Simulation summary

## BaSrTiSnO₆ (I4̄)
SevenNet-l3i5 (machine-learned potential) results
bulk modulus B: 151 GPa

## (110) zinc-blende InBi surface, slab thickness = 7.1 Å
DFT (PBE) results
remark: doubtful
electronic DOS in a window of about ±0.2 eV centered on the Fermi energy: 0.124 states/eV per atom

## (010) Ta₂O₅ surface (Pmmn), slab thickness = 19.7 Å
revPBE results
electron affinity χ: 4.12 eV
measured: Ta2O5 (phase not stated): electron affinity = 3.3 eV

## (110) rock-salt MgO surface, slab thickness = 7.5 Å
DFT (r2SCAN) results
computed energy gap: 2.41 eV
measured: bulk MgO (rock-salt, Fm-3m): band gap = 7.8 eV (approximate)

## (0001) InCu₃O₂ surface (R3̄m), slab thickness = 9.7 Å
DFT (r2SCAN) results
electron affinity χ: 4.41 eV

## Ba₂ZrSnO₆ (Fm3̄m), neutral antisite tin on the zirconium sublattice (Sn_Zr), simulation box of 40 atoms
DFT (r2SCAN) results
avg. 1NN radial relaxation around the defect (+ outward, − inward): -0.019 Å
maximum atomic displacement in the host lattice: 0.019 Å

## (112̄0) SnSi₂Ge₃ surface (P3m1), 4.0 Å slab, dangling bonds saturated with H
DFT (PBEsol) results
E_surf with the bulk solid and H₂ molecules as reference states: 0.231 J/m²

## MoSeTe (P6₃mc), freestanding sheet, 1L nanosheet
DFT (PBE) results
remark: doubtful: it includes the strain energy of another functional's geometry
ΔHf: -0.46 eV atom⁻¹